DFT results

* Ta4PbCd3O14 in R-3m: HSE06 energy of mixing ΔE_mix (reference states: Pb2Ta2O7 and Cd2Ta2O7, both in space group Fd-3m) -20.78 meV atom⁻¹
* ordered Cs0.8K0.2H in R-3m: N12-SX theoretical band-gap energy 3.31 eV
* ZrCuAl2 in P4/mmm, neutral C interstitial, 32-atom cell, from the pure elements: PET-OMAD-S (machine-learned potential) E_f 0.54 eV
* Ir5Cr in Amm2, (110) surface, 5.7 Å film: PET-OMat-S (machine-learned potential) surface energy γ 2.88 J m-2
* OsK2Br6 in C2/m, (110) surface, 5.9 Å film: HSE06 IP 6.27 eV
* Ti2TaAg3Al6 in I4mm, neutral Ta-on-Ag antisite (next to 6 Ag, 2 Al and 4 Ti), 48-atom cell: r2SCAN D(E) averaged from about 0.4 eV below to about 0.4 eV above EF 0.619 states/eV per atom
* NiPd4Fe4 in I4/mmm, (001) surface, 7.2 Å film: PBEsol D(E) averaged from about 0.2 eV below to about 0.2 eV above EF 1.030 states/eV per atom, largest atomic spin magnetic moment 3.014 Bohr magnetons
* FeMg2BaH8 in P-3m1, neutral H monovacancy (1-fold site), 36-atom cell: PBEsol+SOC net spin magnetisation per cell 0.999 Bohr magnetons, largest atomic spin magnetic moment 0.546 Bohr magnetons, largest orbital moment magnitude on any atom 0.023 Bohr magnetons
* InIr7 in Fm-3m, neutral In monovacancy, 32-atom cell, In-rich: LAK (remark: doubtful: it includes the strain energy of another functional's geometry) E_f 0.42 eV
* Al2SiO5 in Pnnm, Pb substituting for Al (5-fold site), 1 in 8: HSE06 theoretical maximum bandgap in the neighbourhood of the Fermi energy 2.489 eV, theoretical highest occupied to lowest unoccupied eigenvalue gap 1.020 eV, net spin magnetisation per cell 1 Bohr magnetons, largest atomic spin magnetic moment 0.209 Bohr magnetons; vs expt.: undoped Al2SiO5 (andalusite, Pnnm): band gap = 9.2 eV (300 K, normal-incidence specular reflectance)
* Bi2Sb2S3Se3, Sn substituting for Sb (6-fold site) in a sheet, 1 in 12: r2SCAN (remark: doubtful: it includes the strain energy of another functional's geometry) substitution energy -0.11 eV
* AlLa2SrO in P4/mmm, neutral Sr-on-Al antisite defect, 30-atom cell: r2SCAN D(E) averaged from about 0.4 eV below to about 0.4 eV above EF 0.674 states/eV per atom
* delafossite AlCuO2 in R-3m, Cu-site Ga, 1 in 7: r2SCAN substitution energy 0.48 eV
* AlZn2Au2 in Cmc2_1, (100) surface, 8.7 Å film: PBEsol mean distance to the closest neighbouring atom 2.629 Å, film thickness (nucleus to nucleus) 6.723 Å, minimum atomic pair distance r_min 2.576 Å
* Co2PdFeMn2 in P4mm: r2SCAN cell volume per atom 12.7 Å³/atom
* Bi2CdRa2 in Ibam: r2SCAN lattice parameter a 7.672 Å, unit cell dimension b 15.03 Å, lattice constant c 7.449 Å
* In3Ga5Se6S2 in P3m1, neutral S-on-In antisite (site 1 of 3), 48-atom cell: rVV10 theoretical highest occupied to lowest unoccupied eigenvalue gap 0.000 eV
* Ru2Sc3Mg in P4/mmm: WC D(E) averaged from about 0.4 eV below to about 0.4 eV above EF 0.590 states/eV per atom
* CoPtNi3Al3 in Pm, neutral Al vacancy (site 1 of 3), 24-atom cell, from the pure elements: SevenNet-0 (machine-learned potential) E_f 2.81 eV
* As2S3 in C2: rev-vdW-DF2 (remark: doubtful) lattice parameter a 11.35 Å, unit cell dimension b 4.255 Å, lattice constant c 5.396 Å
* Ir5MoTi4 in P4/mmm, (110) surface, 8.1 Å film: MS0 (remark: doubtful: it includes the strain energy of another functional's geometry) surface energy γ 2.72 J m-2
* GaCd2LiSeS3 in Cm: MACE-MPA-0 (machine-learned potential) compression modulus 42 GPa
* CuTi3 in P4/mmm, neutral Ti monovacancy (next to 12 Ti), 32-atom cell, Cu-rich: r2SCAN+rVV10 E_f 3.29 eV
* Ru2SrO6 in P-31m, O-site C, 16.7% C: HSE06 (remark: doubtful) net spin magnetisation per cell 0.000 Bohr magnetons, largest atomic spin magnetic moment 0.073 Bohr magnetons